First-principles data

Compound & Symmetry & System & Method & Result \\
\hline
CuAgZnSiSTe3 & #1 & - & HSE06 & longest Ag bond length in the first coordination shell 2.771 angstrom \\
CaAg4P2 & Cmmm & -0.8% biaxial strain in the (001) plane & r2SCAN & longest Ag bond length in the first coordination shell 2.931 angstrom; lattice strain Δd/d0 of the (001) planes 0.831 % \\